Computed values

| Compound | Theory | Remark | Result |
|---|---|---|---|
| amorphous Zr67Hf25Ta8 oxide | r2SCAN+rVV10 | a learned potential made the glass | harmonic heat capacity (500 K) 0.443 J/(g K); harmonic heat capacity (600 K) 0.458 J/(g K) |
| a-C:H (5 at.% H, 3.457 g/cm3) | r2SCAN+rVV10 | a learned potential made the glass; the glass is under strong stress | harmonic heat capacity (100 K) 0.0316 J/(g K); harmonic heat capacity (150 K) 0.110 J/(g K); harmonic heat capacity (200 K) 0.234 J/(g K); harmonic heat capacity (250 K) 0.389 J/(g K); harmonic heat capacity (300 K) 0.557 J/(g K); harmonic heat capacity (400 K) 0.883 J/(g K) |
| amorphous iron-tungsten-boron alloy (73 at.% Fe, 5 at.% W and 22 at.% B) | DFT (r2SCAN) | a learned potential made the glass | harmonic heat capacity (500 K) 0.447 J/(g K); harmonic heat capacity (600 K) 0.455 J/(g K) |
| amorphous Ta39Al37Zr24 oxide | r2SCAN+rVV10 | a learned potential made the glass | harmonic heat capacity (100 K) 0.150 J/(g K); harmonic heat capacity (150 K) 0.234 J/(g K); harmonic heat capacity (200 K) 0.302 J/(g K); harmonic heat capacity (250 K) 0.356 J/(g K); harmonic heat capacity (300 K) 0.396 J/(g K); harmonic heat capacity (400 K) 0.451 J/(g K) |
| a-TiO2 | r2SCAN+rVV10 | a learned potential made the glass | harmonic heat capacity (100 K) 0.236 J/(g K); harmonic heat capacity (150 K) 0.391 J/(g K); harmonic heat capacity (200 K) 0.516 J/(g K); harmonic heat capacity (250 K) 0.611 J/(g K); harmonic heat capacity (300 K) 0.680 J/(g K); harmonic heat capacity (400 K) 0.770 J/(g K) |
| amorphous Si67H20N7C6 at 2.205 g/cm³ | r2SCAN+rVV10 | a learned potential made the glass; the alloy has partly unmixed | harmonic heat capacity (100 K) 0.305 J/(g K); harmonic heat capacity (150 K) 0.481 J/(g K); harmonic heat capacity (200 K) 0.618 J/(g K); harmonic heat capacity (250 K) 0.720 J/(g K); harmonic heat capacity (300 K) 0.796 J/(g K); harmonic heat capacity (400 K) 0.899 J/(g K) |
| a-Si0.562N0.438:H (11 at.% H, 2.552 g/cm3) | r2SCAN+rVV10 | a learned potential made the glass | harmonic heat capacity (500 K) 0.986 J/(g K); harmonic heat capacity (600 K) 1.05 J/(g K) |
| amorphous germanium-antimony-selenium-sulfur (5 at.% Ge, 27 at.% Sb, 18 at.% Se and 50 at.% S) | r2SCAN+rVV10 | a learned potential made the glass | harmonic heat capacity (500 K) 0.363 J/(g K); harmonic heat capacity (600 K) 0.366 J/(g K) |